Simulation summary

We ran HSE06 on the (11-20) surface of WMoCrC3 [P3m1] (7.1 Å film) and found that its calculated band gap is 0.00 eV.
We ran EV93 on a CuPt₃Co₂(1 1 0) slab [P4/mmm, no. 123] (7.6 Å thick film) and found that its density of states within about 0.2 eV of the Fermi level is 0.893 states/eV per atom, its spin polarisation near the Fermi level is -52.64 % and its largest spin moment on one atom is 2.098 μB.
When a CoTa₄Si(1 0 1) slab [P4/mcc, no. 124] (3.9 Å thick film) is calculated with GGA-PBEsol, the surface energy is 2.88 J/m2.
We ran SevenNet-0 (machine-learned potential) on a neutral Pb-on-Te antisite (site 1 of 2) in CdPb₃SeTe₃ [Pmmm, no. 47] (32-atom supercell, referenced to the pure elements) and found that its formation energy is 1.15 eV.
When Pb substituting for Ag (next to 8 Ag and 4 Ga) in SnGaAg₆ [P4/mmm, no. 123] (1 out of 24) is calculated with BEEF-vdW (remark: doubtful), the density of states within about 0.4 eV of the Fermi level is 0.307 states/eV per atom.
When Ti substituting for Ga in α-Ga₂O₃ (1 out of 16) is calculated with r²SCAN, the lattice constant a is 4.998 Å, the lattice constant c is 13.49 Å, the mean distance from the doped site to its 6 nearest neighbours is 2.039 Å and the change in volume per atom is 0.910 %.
We ran GGA-PBEsol on AlAuCaSr [Amm2, no. 38] and found that its density of states within about 0.2 eV of the Fermi level is 0.838 states/eV per atom and its mean Fermi velocity is 4.028 10⁵ m/s.
When a (101̄1)-oriented slab of In₂Ti₃ (slab thickness ca. 8 Å, Miller indices {411} in the underlying cubic lattice, Al substitution at the outermost In positions) is calculated with LDA, the density of states within about 0.2 eV of the Fermi level is 1.353 states/eV per atom, the spin polarisation near the Fermi level is -2.01 % and the largest spin moment on one atom is 0.977 μB.
When Mn substituting for Ti (site 1 of 3) in Al₂NbTi₃N₂ [P3m1, no. 156] (1 out of 12) is calculated with HSE06, the density of states within about 0.4 eV of the Fermi level is 0.312 states/eV per atom, the spin polarisation near the Fermi level is -3.76 % and the largest spin moment on one atom is 3.865 μB.
When MgPd2 [Pnma] is calculated with LDA (remark: doubtful: it includes the strain energy of another functional's geometry), the formation energy is -0.58 eV/atom.
We ran r2SCAN+SOC on AgAu5Zn3Ga6 [P-62m] (close pair) (remark: doubtful: it includes the strain energy of another functional's geometry) and found that its interaction energy of the pair (negative for attraction) is 0.051 eV.
We ran r²SCAN on Cd₂GeTe₄ [I4̄2m, no. 121] and found that its volume is 35.5 Å³/atom.
When AuCo₈ [I4/mmm, no. 139] is calculated with EAM (force field), the lowest optical phonon at the zone centre (negative if imaginary) is 116.3 cm⁻¹.
When Sb substituting for Se in Y2CSe [P63/mmc] (1 in 8) is calculated with GGA-PBEsol, the substitution energy is 2.95 eV.
When the (100) surface of CoPtNi2 [I4/mmm] (5.4 Å film) is calculated with optB88-vdW, the work function is 4.95 eV.
When Br substituting for Ge in MgAgAs-type PtTiGe (1 out of 8) is calculated with optB86b-vdW (remark: doubtful: the moment doesn't fit the electron count, so bands are partly filled on this k-mesh), the net spin moment of the cell is 0.555 μB and the largest spin moment on one atom is 0.064 μB.